DFT results

Ti3Ga in Cmcm, orthorhombic, cell parameters taken from Ti3Pb
functional: r2SCAN
mean distance to the nearest neighbour: 2.892 Å
mean distance from the Ga site to its 12 nearest neighbours: 2.952 Å